{"formula": "SnPS3", "sg": "R-3", "case": "sheet, 2 layers", "xc": "DFT (PBEsol)", "electron affinity [eV]": 4.21}
{"formula": "GeSnO4", "sg": "Cmmm", "case": "(010) surface, 6.6 Å film", "xc": "DFT-LDA", "electron affinity [eV]": 6.84}
{"formula": "Cd₂ZnS₂Se(100) surface", "sg": "Imm2, #44", "case": "4.1 Å slab", "xc": "PBE+D3(BJ)", "electron affinity [eV]": 3.63}
{"formula": "stishovite (silicon dioxide)", "sg": "P4₂/mnm, #136", "case": "(001) surface plane, 4.0 Å slab", "experimental value": "SiO2 (amorphous): electron affinity 0.9 eV (300 K, approximate)", "xc": "DFT (PBE)", "electron affinity [eV]": 5.08}
{"formula": "ordered In₀.₄Ga₀.₆As(010) surface", "sg": "Cm, #8", "case": "8.2 Å slab", "xc": "r2SCAN meta-GGA", "electron affinity [eV]": 3.83}
{"formula": "BAlAsSb(112̄0) surface", "sg": "R3m, #160", "case": "3.9 Å slab", "xc": "DFT (PBE)", "electron affinity [eV]": 4.00}
{"formula": "GaSe", "sg": "C2/m", "case": "sheet, 2 layers", "experimental value": "GaSe (phase not stated): electron affinity 3.35 eV", "xc": "rev-vdW-DF2", "electron affinity [eV]": 4.10}
{"formula": "ordered MgS₀.₆Te₀.₄(100) surface", "sg": "I4̄m2, #119", "case": "8.6 Å slab", "xc": "HSE06 hybrid DFT", "electron affinity [eV]": 3.02}
{"formula": "AlSb", "sg": "F-43m", "case": "(110) surface, 10.9 Å film", "experimental value": "electron affinity 3.65 eV (single crystal, (110) face, photoelectric threshold minus gap)", "xc": "RPBE", "electron affinity [eV]": 4.24}
{"formula": "InSb (indium(III) antimonide)", "case": "(110) thin film, t ≈ 9 Å, outermost Sb atoms replaced with P", "xc": "HSE06 hybrid DFT", "electron affinity [eV]": 4.26}
{"formula": "Pb₃Sn₂S₄Se(112̄0) surface", "sg": "R3m, #160", "case": "8.5 Å slab", "xc": "r2SCAN meta-GGA", "electron affinity [eV]": 3.31}
{"formula": "Ga2PAs", "sg": "Pmn21", "case": "(100) surface, 7.9 Å film", "xc": "r2SCAN meta-GGA", "electron affinity [eV]": 4.06}
{"formula": "Na₂CdSnS₄(001) surface", "sg": "I4̄2m, #121", "case": "6.6 Å slab", "xc": "DFT (PBE)", "electron affinity [eV]": 5.66}
{"formula": "ordered InTe₀.₅Se₀.₅", "sg": "R3m, #160", "case": "2D slab, 1L", "xc": "HSE06@PBE", "remark": "doubtful", "electron affinity [eV]": 3.91}
{"formula": "HfSSe", "sg": "P3m1, #156", "case": "2D slab, 4-layer", "xc": "PBE+D3(BJ)", "remark": "doubtful", "electron affinity [eV]": 5.15}
{"formula": "CaO (calcia)", "case": "(001) thin film, ~14 Å thick", "xc": "HSE06 hybrid DFT", "electron affinity [eV]": 1.08}
{"formula": "GaAs (gallium(III) arsenide)", "sg": "R3̄m, #166", "case": "(0001) surface plane, 6.7 Å slab", "experimental value": "GaAs (zincblende, F-43m): electron affinity 4.05 eV (298 K)", "xc": "r2SCAN meta-GGA", "electron affinity [eV]": 3.67}
{"formula": "GeSi₃H", "case": "2D slab, Br-terminated in place of the outermost H", "xc": "HSE06@PBE", "electron affinity [eV]": 4.51}
{"formula": "ordered KCl₀.₆Br₀.₄(112̄0) surface", "sg": "R3̄m, #166", "case": "6.8 Å slab", "xc": "DFT (PBEsol)", "electron affinity [eV]": 1.58}
{"formula": "B3AlP2As2", "sg": "Cm", "case": "(010) surface, 6.8 Å film", "xc": "DFT (PBE)", "electron affinity [eV]": 4.79}
{"formula": "NbS₂Br₂", "sg": "P1̄, #2", "case": "2D slab, 1L", "xc": "rev-vdW-DF2", "electron affinity [eV]": 4.19}
{"formula": "TiGeO₄(010) surface", "sg": "Cmmm, #65", "case": "16.1 Å slab", "xc": "PBE0", "electron affinity [eV]": 5.80}
{"formula": "CrF₃ (chromium trifluoride)", "sg": "R3̄c, #167", "case": "(101̄0) surface plane, 7.1 Å slab", "xc": "r2SCAN meta-GGA", "electron affinity [eV]": 5.74}
{"formula": "MgGeN₂ (magnesium germanium nitride)", "sg": "P3m1, #156", "case": "(112̄0) surface plane, 8.1 Å slab", "xc": "DFT (PBE)", "electron affinity [eV]": 4.17}
{"formula": "rutile magnesium difluoride(101) surface", "case": "10.3 Å slab", "xc": "LAK", "electron affinity [eV]": 2.05}
{"formula": "H₄NBr phase IV(110) surface", "case": "8.4 Å slab", "xc": "PBE+D3", "electron affinity [eV]": 1.47}
{"formula": "GaAl2P2As", "sg": "Imm2", "case": "(010) surface, 5.9 Å film", "xc": "HSE06@PBE", "electron affinity [eV]": 4.72}
{"formula": "ordered SnS₀.₅Se₁.₅", "sg": "Pm, #6", "case": "2D slab, 2-layer", "xc": "rev-vdW-DF2", "remark": "doubtful", "electron affinity [eV]": 5.73}
{"formula": "ordered Si₀.₅Sn₀.₅(100) surface", "sg": "Pmm2, #25", "case": "H-terminated 6.4 Å slab", "xc": "r2SCAN meta-GGA", "electron affinity [eV]": 3.27}
{"formula": "YAuGe(112̄0) surface", "sg": "P6₃mc, #186", "case": "9.0 Å slab", "xc": "DFT (PBE)", "electron affinity [eV]": 3.94}
{"formula": "MoSSe", "sg": "P6₃mc, #186", "case": "2D slab, 3-layer", "xc": "HSE06@PBE", "remark": "doubtful", "electron affinity [eV]": 3.23}
{"formula": "La₂OS₂(010) surface", "sg": "Pnma, #62", "case": "8.1 Å slab", "xc": "DFT (PBEsol)", "electron affinity [eV]": 2.16}